| crystal | space group | case | method | result |
|---|---|---|---|---|
| orthorhombic Ta3GeC | Cmcm, no. 63 | - | HSE03 | density of states within about 0.2 eV of the Fermi energy 0.325 states/eV per atom |
| tetragonal Zr4RhGa | I422, no. 97 | - | GGA-PBEsol | elastic stiffness c33 177.5 GPa; elastic stiffness c44 45.01 GPa; intraband plasma frequency ωp (isotropic average) 3.195 eV; basal-plane Drude plasma energy ħω_p 2.568 eV; ħω_p,c 4.175 eV; direction-averaged ρλ 15.91 10⁻¹⁶ Ω m² |
| monoclinic Ca2Cd3ZnO6 | C2, no. 5 | - | r²SCAN | E_form -1.8 eV per atom |
| Cd3Zn5S6Se2 | P3m1 | - | GGA-PBEsol | average volume per atom 22 Å^3/atom |
| monoclinic AlBN2 | Cm, no. 8 | biaxially strained by +1% in the (100) plane | rev-vdW-DF2 | calculated energy gap 2.8 eV |
| Cr2Pt | Fd-3m | - | r²SCAN | E_form 0.1 eV per atom |
| monoclinic Al2Si2AsP | Cm, no. 8 | - | GGA-PBEsol | compression modulus 82 GPa |
| tetragonal AgLa2Y | P4mm, no. 99 | cell parameters taken from MgLa2Y | DFT-LDA | density of states within about 0.2 eV of the Fermi energy 1.369 states/eV per atom; mean carrier speed at the Fermi energy 2.950 10⁵ m/s |
| Hf2VSe4Te2 | P3m1 | - | rVV10 | volumetric mass density 6.905 g/cc; mean distance to the closest neighbouring atom 2.695 angstrom; a-axis lattice constant 3.773 angstrom; cell parameter along the c axis 19.10 angstrom; average distance from the V site to its 6 nearest neighbors 2.675 angstrom |
| tetragonal SrAuZn2Ge | I4mm, no. 107 | cell parameters taken from CaAuZn2Ge | r²SCAN | bulk resistivity × MFP, c direction 12.51 10⁻¹⁶ Ω m² |
| triclinic InGa2AsNSb | P1, no. 1 | - | r²SCAN | density of states within about 0.4 eV of the Fermi energy 0.059 states/eV per atom; ΔE_mix vs. Cm InGa2As2Sb and Cm InGa2N2Sb 11.07 meV atom⁻¹ |
| monoclinic YHSeS | Pm, no. 6 | - | MACE-MPA-0+D3(BJ) (machine-learned potential) | average volume per atom 22 Å^3/atom |